Computed values

Ca5VN5 (Pbcm)
functional: r²SCAN
energy above hull: 0.0 meV/atom
cohesive energy: 4.83 eV/atom
density: 3.18 g/cm³